Compound & System & Method & Remark & Energy difference between substitutional Si and the most stable state of Si there [eV] \\
\hline
Si diffusion along the coincidence interface of Mo(110) with Si-terminated 3C-SiC(111) & commensurate 6:5 interface supercell, rotated 19.5°, SiC strained 2.3%/0.2% & DFT-r2SCAN & this method missed its lab check; an idealized interface & 0.00 \\